Computed values

Task: estimate the DFT (r2SCAN) result for TiO2 (titanium dioxide) in I-42d, #122.
Answer: calculated band-gap energy 2.54 eV
Experiment gives TiO2 (phase not stated) a band gap of 3.03 eV (0 K, direct).

Q: What does hybrid DFT (HSE06) give for MoSeBr3 in C2/m, #12?
A: The calculated band-gap energy is 1.18 eV.

Task: estimate the r²SCAN+rVV10 result for Tl2AuNbO4 in Amm2.
Answer: calculated band-gap energy 1.85 eV

Task: estimate the DFT (r2SCAN) result for SnBi2Te4 in R-3m, #166.
Answer: calculated band-gap energy 0.78 eV

Task: estimate the PBE0 result for KIF6 (potassium hexafluoroiodate) in Fm-3m, #225.
Answer: calculated band-gap energy 6.28 eV

Task: estimate the DD-RSH-CAM with spin-orbit coupling result for Ba3P14 in C2, #5.
Answer: calculated band-gap energy 2.26 eV

Task: estimate the HSEsol result for Tl4RbF5 in I4/mmm, #139.
Answer: calculated band-gap energy 3.57 eV

Task: estimate the DD-RSH-CAM with spin-orbit coupling result for ordered ZnSiAs1.5P0.5 in C2, #5.
Answer: calculated band-gap energy 1.75 eV

Task: estimate the r²SCAN+U result for PbMnO3 (lead manganite) in R3, #146.
Answer: calculated band-gap energy 0.79 eV

Task: estimate the DD-r²SCANH result for KVO(SO4)2 in P212121.
Answer: calculated band-gap energy 4.97 eV

Q: What does GW (G0W0@r²SCAN) give for LiMgPO4 (lithium magnesium phosphate) in R3, #146 (start: r²SCAN)?
A: The calculated band-gap energy is 8.87 eV.

Task: estimate the hybrid DFT (HSE06) result for NaGeCl3 in R3c, #161.
Answer: calculated band-gap energy 3.24 eV